Computed values

formula & space group & functional & remark & density of states within about 0.2 eV of the Fermi energy [states/eV per atom] \\
\hline
ordered Sn0.3Si0.7 & R3m, no. 160 & PW91 & doubtful & 0.060 \\